First-principles data

[rev-vdW-DF2] CaZn2P2 [#164]: conduction-band effective mass = 0.31 m_e
[SevenNet-l3i5+D3(BJ) (machine-learned potential)] CsGaSbH [P3m1] (remark: without LO-TO splitting): ω_max(Γ) = 1366 cm-1
[DFT-PBEsol] BeZnSeTe [#160], +3% strain applied along the [1-100] axis (remark: doubtful): orientationally averaged electronic relative permittivity εr,∞ = 7.578, n∞ (orientational average) = 2.753
[DFT-PBEsol] RbReCl6 [#148]: atomic volume = 26.2 Å³/atom